Relaxed structures from a DFT study of an Al vacancy near the interface of Al2O3 on Al0.25Ga0.75N(0001)

They can include metastable forms and reference structures, such as a clean host or a free molecule. Learned potentials proposed many of the starting structures, and made any amorphous part.

A periodic cell (Al141Ga112H8N150O158, charge +3), relaxed in HSE06:
569
Lattice="11.037 11.47 0 -11.92 11.47 0 -0.3357 -0.4538 23.5157" pbc="T T T"
N -8.425 12.354 0.017
N 3.05 12.376 0.004
N 5.137 14.661 0.037
N 2.53 3.996 0.118
N -0.534 4.796 0.11
N -3.636 5.502 0.073
N 0.793 10.093 0.079
N 8.284 13.877 0.149
N -6.337 14.641 0.053
N 2.09 15.479 0.109
N -0.967 16.259 0.115
N -4.074 16.96 0.074
N 0.364 21.562 0.062
N 0.359 1.683 0.197
N 4.717 6.274 0.198
N -4.553 8.596 0.196
N 6.941 8.585 0.184
N -0.088 13.14 0.223
N -3.192 13.865 0.163
N 4.272 17.764 0.205
N 1.715 7.078 0.293
N -7.529 9.331 0.252
N 3.949 9.331 0.329
N 9.12 10.923 0.324
N -5.375 11.632 0.33
N 6.107 11.648 0.295
N 1.297 18.553 0.277
N -1.871 19.308 0.324
N -1.432 7.85 0.351
N -2.351 10.924 0.355
Ga -1.001 3.006 0.735
Ga 2.524 10.68 0.707
Al -6.742 12.92 0.723
Al 4.739 12.947 0.708
Ga -9.734 13.641 0.712
Ga 1.733 13.673 0.714
Ga -4.567 15.181 0.681
Ga 6.906 15.197 0.676
Ga 1.211 5.236 0.791
Ga -1.911 5.999 0.803
Ga -4.943 6.768 0.778
Al 3.474 7.519 0.794
Al 5.729 9.858 0.8
Ga -8.909 10.621 0.752
Ga -0.52 11.337 0.849
Ga -1.442 14.475 0.754
Ga -7.598 15.913 0.751
Ga 3.878 15.941 0.761
Ga 0.782 16.729 0.796
Ga -2.342 17.465 0.799
Ga -5.372 18.224 0.761
Al 3.047 19.046 0.842
Ga -0.077 19.823 0.842
Ga -0.955 22.81 0.796
Ga 0.349 8.365 0.875
Ga -2.817 9.097 0.908
Ga 8.693 9.093 0.884
Al -5.814 9.835 0.861
Al -3.632 12.189 0.893
Al 7.857 12.2 0.865
N 4.745 12.873 2.643
N -0.961 2.97 2.697
N 4.312 4.485 2.725
N -4.958 6.804 2.738
N 6.519 6.797 2.732
N 3.393 7.55 2.731
N 5.688 9.901 2.732
N -8.929 10.668 2.718
N 2.559 10.7 2.72
N 10.948 11.372 2.745
N 7.805 12.156 2.75
N -6.746 12.857 2.675
N -9.767 13.635 2.696
N 1.701 13.653 2.678
N -1.402 14.432 2.715
N -4.52 15.191 2.692
N 6.958 15.204 2.683
N 3.87 15.965 2.725
N 2.955 19.034 2.732
N 1.237 5.299 2.756
N -1.864 6.02 2.767
N 0.408 8.331 2.845
N -2.753 9.095 2.832
N 8.73 9.091 2.81
Ga 3.878 9.382 2.834
N -5.819 9.89 2.751
N -0.486 11.343 2.824
N -3.664 12.146 2.777
N 0.792 16.779 2.752
N -2.311 17.481 2.76
N -0.049 19.781 2.787
Ga 0.364 1.696 3.342
Ga 2.545 3.961 3.328
Ga -3.654 5.509 3.347
Ga 4.766 6.261 3.316
Ga -7.613 9.366 3.341
Al -5.412 11.646 3.337
Al 6.064 11.689 3.302
Al -8.476 12.394 3.328
Ga 8.293 13.958 3.329
Ga -6.276 14.649 3.303
Ga 5.196 14.677 3.314
Ga 2.103 15.455 3.342
Ga -4.081 16.961 3.346
Ga 4.306 17.758 3.346
Ga -0.54 4.741 3.363
Al 1.663 7.029 3.356
Ga -1.422 7.809 3.374
Ga -4.533 8.58 3.406
Ga 6.975 8.563 3.364
Ga -2.303 10.886 3.41
Ga 9.17 10.895 3.374
Al 3.016 12.459 3.357
Ga -0.063 13.176 3.361
Ga -3.18 13.943 3.355
Ga -0.967 16.216 3.372
Al 1.24 18.519 3.365
Ga -1.84 19.27 3.365
Ga 0.369 21.586 3.387
Ga 0.883 10.119 3.454
N -5.387 11.641 5.241
N 6.083 11.682 5.214
N 2.995 12.541 5.177
N 0.308 1.722 5.307
N -2.695 2.493 5.298
N 2.542 3.964 5.291
N -0.574 4.698 5.332
N -3.671 5.555 5.307
N -6.688 6.324 5.307
N 4.791 6.308 5.289
N 1.627 6.995 5.268
N -1.456 7.836 5.335
N 6.994 8.554 5.332
N -7.641 9.39 5.296
N -10.659 10.132 5.337
N 9.164 10.841 5.338
N -8.513 12.363 5.25
N -0.123 13.19 5.329
N -3.133 13.943 5.32
N -6.265 14.668 5.269
N 5.225 14.711 5.278
N 2.082 15.492 5.297
N -1.001 16.179 5.338
N -4.12 17.016 5.306
N 1.217 18.522 5.267
N -1.879 19.299 5.321
N -4.488 8.566 5.361
N -2.264 10.831 5.371
N 0.966 10.096 5.55
Ga 2.094 2.166 5.943
Al -0.98 2.948 5.943
Ga -4.067 3.748 5.906
Ga -1.901 6.008 5.923
Al -4.958 6.811 5.907
Al 6.534 6.793 5.912
Ga -8.055 7.586 5.908
Al -2.757 9.088 5.946
Ga -5.853 9.865 5.913
Al -8.93 10.627 5.919
Ga -3.632 12.15 5.928
Ga 7.885 12.198 5.912
Ga -6.741 12.878 5.896
Ga 4.674 12.927 5.855
Ga 1.688 13.67 5.895
Ga -4.5 15.197 5.914
Ga -7.594 15.899 5.886
Ga 3.869 15.985 5.869
Ga 0.769 16.747 5.939
Ga -2.317 17.492 5.914
Ga -0.088 19.804 5.93
Al -3.132 20.549 5.92
Ga -0.084 -0.08 5.957
Ga 1.179 5.164 5.956
Ga 3.323 7.214 6.014
Ga 0.283 8.202 5.998
Ga 5.98 9.995 5.984
Ga -0.541 11.446 6.033
Al -1.415 14.437 5.95
N 2.199 10.025 6.17
N 2.305 10.194 7.423
N 4.26 4.481 7.821
N -4.956 6.803 7.798
N 6.518 6.804 7.79
N -2.741 9.095 7.84
N 8.728 9.101 7.812
N 5.545 9.876 7.802
N -8.925 10.607 7.821
N -6.773 12.911 7.847
N 4.704 12.913 7.833
N 3.814 15.966 7.824
N -0.075 -0.051 7.914
N 2.046 2.22 7.918
N -0.994 2.895 7.854
N -4.045 3.694 7.865
N 1.235 5.206 7.923
N -1.882 5.99 7.863
N -8.059 7.626 7.864
N 3.415 7.555 7.852
N 0.29 8.252 7.911
N -5.905 9.876 7.861
N -3.656 12.18 7.886
N 7.817 12.169 7.87
N 1.58 13.728 7.913
N -1.433 14.383 7.864
N -4.494 15.173 7.867
N 0.782 16.722 7.921
N -2.318 17.489 7.857
N -0.111 19.796 7.879
N -0.55 11.441 7.963
Ga 4.783 6.243 8.443
Ga -6.736 6.307 8.413
Ga -4.544 8.615 8.446
Al 3.853 9.301 8.377
Ga -6.295 14.686 8.445
Ga 5.193 14.746 8.431
Al 0.32 1.683 8.548
Al -2.74 2.445 8.466
Al 2.562 3.948 8.489
Ga -0.599 4.699 8.52
Ga -3.661 5.519 8.476
Ga -1.493 7.757 8.539
Ga 6.968 8.588 8.452
Al -7.635 9.38 8.468
Ga -10.679 10.098 8.538
Ga -2.347 10.889 8.529
Ga 9.187 10.886 8.501
Ga -5.439 11.659 8.507
Ga 6.044 11.691 8.513
Ga -8.534 12.384 8.513
Al -3.184 13.922 8.465
Al 2.101 15.5 8.47
Ga -1.029 16.2 8.509
Ga -4.078 16.984 8.472
Ga 1.224 18.543 8.507
Ga -1.867 19.263 8.507
Ga 1.626 7.009 8.554
Ga 0.621 10.048 8.559
Ga 2.998 12.72 8.592
Al -0.141 13.182 8.575
N -2.716 2.459 10.345
N -6.723 6.276 10.332
N 4.754 6.279 10.339
N 3.809 9.429 10.256
N -3.158 13.944 10.344
N 2.642 3.978 10.392
N -3.683 5.532 10.421
N -4.557 8.697 10.377
N 6.907 8.708 10.36
N -7.637 9.415 10.363
N 9.2 10.883 10.441
N 5.997 11.673 10.444
N -6.329 14.743 10.373
N 5.147 14.735 10.366
N 2.195 15.452 10.381
N -4.126 17.013 10.415
N -1.877 19.236 10.448
N 0.292 1.68 10.495
N -0.617 4.694 10.482
N 1.676 7.022 10.491
N -1.441 7.753 10.47
N -10.641 10.046 10.499
N 0.824 10.041 10.473
N -2.287 10.881 10.465
N -5.474 11.678 10.465
N -8.564 12.362 10.479
N 2.907 12.371 10.455
N -0.155 13.157 10.511
N -1.06 16.176 10.476
N 1.24 18.507 10.476
Ga -4.084 3.713 10.924
Ga 1.22 5.181 10.911
Ga -4.529 15.189 10.924
Ga 0.776 16.685 10.893
Al 4.37 4.552 11.002
Ga -4.992 6.865 10.969
Ga 6.493 6.865 10.975
Ga -7.994 7.602 10.974
Ga 3.477 7.599 10.961
Ga -2.76 9.105 11.026
Ga 8.735 9.111 11.009
Al -5.902 9.909 10.995
Al 5.559 9.913 10.965
Ga -6.811 12.983 11.036
Al 3.929 16.035 10.99
Ga 2.073 2.221 11.079
Al -1.033 2.924 11.055
Al -8.936 10.6 11.114
Al 2.524 10.6 11.078
Ga 7.832 12.149 11.065
Ga -3.664 12.167 11.073
Ga 4.691 12.988 11.052
Ga 1.604 13.729 11.1
Al -1.486 14.416 11.057
Ga -1.96 6 11.196
Ga 0.311 8.242 11.169
Ga -11.987 11.284 11.19
Ga -0.533 11.294 11.203
Ga -2.395 17.488 11.18
Ga -0.114 19.73 11.15
H 7.806 12.137 12.601
H -3.62 12.193 12.609
O 1.153 4.988 12.729
O -4.88 7.349 12.727
O 6.599 7.386 12.717
O -6.157 9.912 12.732
O 5.265 9.929 12.691
O -4.597 14.841 12.749
O 6.88 14.821 12.745
O 0.715 16.466 12.715
O -7.598 7.481 12.77
O 3.873 7.502 12.75
O -2.413 8.946 12.834
O -7.195 13.504 12.842
O 4.279 13.479 12.838
O -7.185 16.246 12.754
O 4.287 16.221 12.753
O -2.853 20.434 12.82
O -1.087 2.977 12.873
O -8.895 10.784 12.905
O 2.563 10.782 12.856
O -1.531 14.456 12.873
O 1.868 2.429 12.992
O -2.483 6.103 13.019
O 0.234 7.863 13.047
O -0.249 10.707 12.979
O 1.423 13.906 12.996
O -2.93 17.587 13.004
O -0.212 19.34 13.043
O -0.688 22.199 12.989
Al -3.328 7.638 13.573
Al 5.242 14.844 13.639
Al -6.236 14.854 13.639
Al -3.76 19.126 13.568
Al 0.499 3.562 13.681
Al -6.157 8.3 13.702
Al 5.316 8.329 13.692
Al 0.04 15.064 13.684
Al -2.736 2.855 13.766
Al 3.997 6.064 13.789
Al 0.837 6.367 13.801
Al -7.324 10.74 13.845
Al 4.118 10.776 13.84
Al -3.184 14.32 13.762
Al 3.556 17.515 13.796
Al 0.398 17.845 13.79
Al -0.916 9.17 13.973
Al -8.602 13.63 13.992
Al 2.868 13.625 13.991
Al -1.341 20.663 13.955
Al -10.339 11.147 14.192
Al 1.123 11.131 14.182
O -0.365 5.342 14.598
O 2.42 6.178 14.643
O -3.223 12.746 14.625
O 8.26 12.742 14.61
O -0.806 16.804 14.58
O 1.974 17.635 14.645
O 6.967 8.583 14.749
Al -2.142 5.704 14.811
O -4.508 8.561 14.759
O -6.369 11.876 14.815
O 5.123 11.875 14.811
O -7.763 14.994 14.848
O 3.718 14.971 14.847
Al -2.589 17.176 14.796
O -6.369 6.779 14.913
O 5.105 6.814 14.897
O -7.232 9.308 14.872
O 4.233 9.331 14.853
O 2.692 12.101 14.943
O -1.865 7.602 14.989
O -8.809 12.143 14.986
O -2.323 19.07 14.981
O 0.451 0.796 15.074
O -2.45 3.956 15.062
O 0.741 9.627 15.116
O -2 10.193 15.121
O 9.485 10.196 15.116
O 0.01 12.255 15.071
O -5.213 14.381 15.079
O 6.271 14.38 15.078
O -2.896 15.429 15.053
O 0.301 21.107 15.117
Al -1.748 11.915 15.269
Al 9.736 11.918 15.263
O 0.851 3.35 15.408
Al 6.624 12.55 15.437
Al -4.867 12.551 15.44
O 0.407 14.814 15.403
O -3.948 5.857 15.532
O -4.403 17.328 15.521
Al -3.471 9.545 15.848
Al 8.017 9.548 15.843
Al -4.965 7.239 16.013
Al 6.516 7.25 16.001
Al -3.973 4.141 16.189
Al -4.415 15.613 16.184
Al -0.11 4.743 16.337
Al -0.558 16.209 16.331
Al 2.369 6.352 16.417
O -4.202 11.013 16.413
O 7.286 11.016 16.412
Al -7.394 12.221 16.358
Al 4.105 12.216 16.358
Al 1.923 17.817 16.418
Al 4.035 9.033 16.542
Al 0.555 1.932 16.565
Al -7.444 9.029 16.563
Al 0.111 13.398 16.565
Al -7.566 15.326 16.591
Al 3.913 15.319 16.592
O -8.958 8.098 16.73
O 2.526 8.103 16.725
O -1.165 1.298 16.778
O -1.723 5.695 16.825
Al 0.994 9.099 16.774
O -1.602 12.757 16.784
O -2.171 17.159 16.807
O 0.298 17.621 16.841
Al 0.548 20.569 16.769
O 0.75 6.153 16.852
Al -1.825 7.475 16.916
Al -2.273 18.939 16.912
O -3.482 8.172 16.981
O -5.761 12.809 17.036
O 5.727 12.807 17.035
O -3.933 19.642 16.973
O -8.102 13.731 17.132
O 3.377 13.716 17.124
O -6.162 7.947 17.226
O 5.309 7.95 17.218
O -5.988 15.89 17.228
O 5.491 15.883 17.225
O 3.275 5.117 17.294
O -0.666 8.778 17.308
O -7.518 10.662 17.303
O 3.963 10.657 17.299
O 2.827 16.573 17.285
O -1.116 20.245 17.299
O -0.199 3.421 17.564
O -0.639 14.883 17.557
O -2.984 3.71 17.675
O -3.425 15.175 17.668
Al -4.753 11.76 17.936
Al 6.733 11.758 17.936
Al -1.865 2.391 17.958
O -10.405 12.806 18.01
O 1.08 12.794 18.004
Al -2.307 13.854 17.959
O -9.916 9.802 18.357
O 1.571 9.797 18.365
Al -2.395 5.249 18.565
Al -2.836 16.713 18.558
O -3.427 12.573 18.656
O 8.053 12.577 18.655
Al -8.665 13.699 18.807
Al 2.818 13.698 18.806
O -1.742 7.118 18.87
Al -6.407 7.59 18.95
Al 5.062 7.585 18.936
O -2.195 18.57 18.856
Al -1.196 9.212 18.979
Al -6.03 16.014 19.047
Al 5.447 16.022 19.046
Al -1.632 20.689 18.971
O -5.573 10.712 19.096
O 5.905 10.705 19.091
Al -10.394 11.383 19.102
Al 1.081 11.378 19.101
O 2.108 3.594 19.228
Al 2.923 5.224 19.244
O -2.789 10.019 19.236
O 8.688 10.015 19.226
Al -7.39 10.57 19.216
Al 4.089 10.564 19.211
O -0.629 10.923 19.189
O 1.667 15.059 19.221
Al 2.487 16.691 19.241
O -1.072 22.4 19.182
Al 0.279 3.362 19.343
O 4.647 5.925 19.322
O -7.737 8.733 19.265
O 3.741 8.731 19.286
Al -0.163 14.831 19.339
O 4.209 17.394 19.298
O 1.239 18.031 19.346
O 1.68 6.569 19.362
O -0.925 2.068 19.487
O -0.838 4.844 19.522
Al 1.944 8.369 19.541
O -8.523 11.994 19.475
O 2.962 11.988 19.482
O -1.362 13.531 19.484
O -7.134 14.665 19.529
O 4.345 14.666 19.52
O -1.279 16.307 19.503
Al 1.502 19.834 19.52
O -3.953 5.13 19.575
Al -2.072 11.861 19.573
Al 9.408 11.867 19.569
O -4.394 16.586 19.575
Al -0.184 6.579 19.707
Al -4.368 9.616 19.743
Al 7.11 9.602 19.726
Al -0.626 18.041 19.69
O -4.986 8.026 19.822
O 6.479 8.015 19.817
O 0.121 8.439 19.975
O -0.327 19.896 19.953
O -10.336 11.12 21.02
O 1.146 11.114 21.024
O 0.542 3.523 21.226
O 3.035 5.044 21.179
O -7.495 10.529 21.193
O 3.985 10.526 21.217
O -5.207 13.467 21.234
O 6.262 13.464 21.227
O 0.104 14.992 21.22
O 2.603 16.515 21.169
O -9.433 8.582 21.342
O -2.623 11.997 21.305
O 8.844 11.997 21.294
O 2.045 8.579 21.38
O -8.511 13.671 21.434
O 2.966 13.676 21.424
Al -6.698 14.318 21.401
Al 4.78 14.331 21.401
O -6.127 16.141 21.429
O 5.348 16.15 21.421
O -2.556 3.769 21.477
Al -3.895 5.05 21.507
O -0.661 6.295 21.474
O -4.239 9.679 21.516
O 7.233 9.668 21.5
Al -8.736 11.841 21.541
Al 2.744 11.853 21.526
O -2.99 15.231 21.482
Al -4.33 16.505 21.502
O -1.105 17.752 21.457
O -3.46 6.846 21.619
O -6.655 7.558 21.606
O 4.817 7.564 21.638
Al 0.461 9.516 21.624
O -3.904 18.303 21.607
O -1.897 20.661 21.63
Al 0.035 20.984 21.623
Al 2.238 3.551 21.739
Al -0.896 4.466 21.694
Al 6.629 7.983 21.741
O -1.453 9.197 21.651
Al 1.799 15.03 21.737
Al -1.33 15.93 21.704
Al 4.471 5.805 21.829
Al -4.856 7.995 21.76
Al -3.59 13.504 21.777
Al 7.882 13.51 21.763
Al 4.025 17.284 21.849
Al -7.811 8.92 21.897
Al 3.667 8.924 21.917
Al -1.853 7.461 22.032
Al -2.727 10.398 22.042
Al 8.749 10.391 22.015
Al -2.29 18.923 22.009
H 0.019 1.206 22.693
H -0.448 12.64 22.72
H 1.317 6.654 22.79
H -5.677 11.158 22.821
H 5.807 11.192 22.786
H 0.934 18.124 22.773
